Computed values

When tetragonal VMgPI (space group P4/mmm, #123) is calculated with PBE, the density is 4.508 g/cm³, the mean distance to the nearest neighbour is 2.756 Å, the lattice constant a is 3.947 Å, the lattice constant c is 5.512 Å and the mean distance from the I site to its 6 nearest neighbours is 2.779 Å.